r2SCAN+D3(BJ) run on InBiS₃ (Cmc2₁) finished: V/N = 25.1 Å^3/atom